Simulation summary

Crystal & Symmetry & System & Theory & Remark & Result & measured \\
\hline
rhombohedral Cr$_2$GeC (chromium germanium carbide) & R$\bar{3}$m, #166 & (10$\bar{1}$7) face & r²SCAN & - & vacuum work function 4.3 eV & - \\
Hf7O11N2 & P1 & - & r²SCAN+rVV10 & - & D$_{calc}$ 10.64 g/cm^3; formation energy with respect to competing phases 45 meV per atom; cohesive energy 7.87 eV per atom & - \\
orthorhombic Y$_2$Bi$_2$O$_7$ & C222$_1$, #20 & - & HSE & - & calculated band-gap energy 2.3 eV & - \\
trigonal ScCrV$_3$MoO$_9$ & P$\bar{3}$, #147 & - & HSE & - & net magnetization 0.0 μ_B/atom & - \\
orthorhombic RuNb$_{38}$O$_{39}$ & Pmmm, #47 & - & r²SCAN & - & volume 12 Å^3/atom & - \\
(30$\bar{3}$1)-oriented hexagonal NiIr$_3$ surface & P6$_3$/mmc, #194 & - & r²SCAN & - & vacuum work function 5.3 eV & - \\
(001)-oriented monoclinic Mg$_6$Hf$_9$N$_{16}$ surface & P2, #3 & - & r²SCAN & may be polar & surface energy σ 1.4 J m-2 & - \\
(221)-oriented CsCl-type RhIn surface & - & - & r²SCAN+rVV10 & - & surface energy σ 1.7 J m-2 & - \\
hexagonal MgTi$_{36}$SnSi$_{16}$N$_{18}$ & P$\bar{6}$m2, #187 & - & r²SCAN & - & bulk modulus 187 GPa & - \\
K2CuAs & Cmcm & - & HSE & - & calculated smallest direct band-gap energy E$_g$,dir 1.92 eV; calculated E$_{gap}$ with SO coupling 1.76 eV; D$_{calc}$ 3.16 g/cm^3; formation energy with respect to competing phases -25 meV per atom & - \\
scheelite-type hafnium silicate & I4$_1$/a, #88 & - & r²SCAN & - & ε$_∞$ (r2SCAN) 4.02 & HfSiO4 (phase not stated): electronic permittivity 3.8 \\
(011)-oriented orthorhombic Al$_2$SnO$_4$ surface & Ama2, #40 & - & r²SCAN & may be polar & surface energy σ 1.2 J m-2 & - \\